- monoclinic zirconium oxide, Cr_i center, using elemental reference phases for the atomic chemical potentials: HSE06 (remark: a lower state may be missing; a hybrid suits this metal reservoir poorly; not checked against measurements) midgap formation energy 0.22 eV, favoured charge state with the Fermi energy at the middle of the band gap 2 e, formation energy (charge +4, Fermi level at VBM) -8.09 eV, formation energy (charge +3, Fermi level at VBM) -7.29 eV, formation energy (charge +2, Fermi level at VBM) -5.04 eV, formation energy (charge +1, Fermi level at VBM) -1.25 eV
- 4H-SiC (space group P63mc), In on C's site, on the 2b site with 4 Si neighbours at a mean 1.88 Å, with the pure elements as reservoirs: r2SCAN with HSE06 band edges (remark: not converged with the cell's size; not checked against measurements) midgap formation energy 9.69 eV, favoured charge state with the Fermi energy at the middle of the band gap 1 e
- rhombohedral aluminum trifluoride, Si_i center, using elemental reference phases for the atomic chemical potentials: rev-vdW-DF2 with HSE06 band edges (remark: a lower state may be missing; an unsure finite-size correction; not checked against measurements) midgap formation energy 4.19 eV, favoured charge state with the Fermi energy at the middle of the band gap 2 e
- orthorhombic disilicon dinitride oxide (space group #36), H_N center, using elemental reference phases for the atomic chemical potentials: r2SCAN with HSE06 band edges (remark: not checked against measurements) midgap formation energy 5.18 eV, favoured charge state with the Fermi energy at the middle of the band gap 0.00 e
- α-quartz silicon(IV) oxide (space group #154), Au_i center, using elemental reference phases for the atomic chemical potentials: r2SCAN with HSE06 band edges (remark: a lower state may be missing; not checked against measurements) midgap formation energy 4.11 eV, favoured charge state with the Fermi energy at the middle of the band gap 1 e
- germanium, Zn_Ge center, using elemental reference phases for the atomic chemical potentials: HSE06 (remark: an unsure finite-size correction; not checked against measurements) midgap formation energy 0.91 eV, favoured charge state with the Fermi energy at the middle of the band gap -2 e, formation energy (charge 0, Fermi level at VBM) 1.13 eV, formation energy (charge -1, Fermi level at VBM) 1.34 eV, formation energy (charge -2, Fermi level at VBM) 1.67 eV
- molybdenite (molybdenum(IV) sulfide) (space group #194), Sc_Mo center, using elemental reference phases for the atomic chemical potentials: rev-vdW-DF2 with HSE06 band edges (remark: not checked against measurements) midgap formation energy -0.35 eV, favoured charge state with the Fermi energy at the middle of the band gap -1 e
- fluorite calcium difluoride, P_Ca center, using elemental reference phases for the atomic chemical potentials: rev-vdW-DF2 with HSE06 band edges (remark: not checked against measurements) midgap formation energy 8.53 eV, favoured charge state with the Fermi energy at the middle of the band gap 1 e
- beta-trisilicon tetranitride, Be_Si center, using elemental reference phases for the atomic chemical potentials: HSE06 (remark: not checked against measurements) midgap formation energy 0.83 eV, favoured charge state with the Fermi energy at the middle of the band gap -2 e, formation energy (charge 0, Fermi level at VBM) 4.36 eV, formation energy (charge -1, Fermi level at VBM) 5.04 eV, formation energy (charge -2, Fermi level at VBM) 6.59 eV
- tetragonal dizinc stannate (space group #91), Al_Zn center, at the 4a Wyckoff position, CN = 6 (O), d_avg = 2.13 Å, Δμi = 0 for all exchanged species, referenced to the pure elements: r2SCAN with HSE06 band edges (remark: not checked against measurements) midgap formation energy -4.81 eV, favoured charge state with the Fermi energy at the middle of the band gap 1 e
- cubic cerium(IV) oxide, Cu_i center, using elemental reference phases for the atomic chemical potentials: r2SCAN with HSE06 band edges (remark: a lower state may be missing; not checked against measurements) midgap formation energy 1.76 eV, favoured charge state with the Fermi energy at the middle of the band gap 1 e
- cubic yttrium(III) oxide, Er_Y center, substitutional on Wyckoff site 24d with 6 oxygen atoms around it at a mean 2.28 Å, each species in equilibrium with its pure element: rev-vdW-DF2 with HSE06 band edges (remark: the guest's 4f shell is frozen; not checked against measurements) midgap formation energy 0.19 eV, favoured charge state with the Fermi energy at the middle of the band gap 0.00 e
- tetragonal ordered Ge0.25Si0.75 (space group #115), Mo_Si center, chemically ordered alloy, 1c lattice site, 4-fold coordinated by Si at an average of 2.36 Å, atoms exchanged with the pure elemental phases: r2SCAN with HSE06 band edges (remark: not checked against measurements) midgap formation energy 2.75 eV, favoured charge state with the Fermi energy at the middle of the band gap 0.00 e
- rutile titanium(IV) oxide, Li_i center, using elemental reference phases for the atomic chemical potentials: rev-vdW-DF2 with HSE06 band edges (remark: a lower state may be missing; not checked against measurements) midgap formation energy -2.48 eV, favoured charge state with the Fermi energy at the middle of the band gap 1 e
- rutile magnesium difluoride, Hf_Mg center, using elemental reference phases for the atomic chemical potentials: rev-vdW-DF2 with HSE06 band edges (remark: an unsure finite-size correction; not checked against measurements) midgap formation energy 0.44 eV, favoured charge state with the Fermi energy at the middle of the band gap 2 e
- indium monoarsenide, W_i center, using elemental reference phases for the atomic chemical potentials: r2SCAN+rVV10 with HSE06 band edges (remark: a lower state may be missing; not checked against measurements) midgap formation energy 4.49 eV, favoured charge state with the Fermi energy at the middle of the band gap 3 e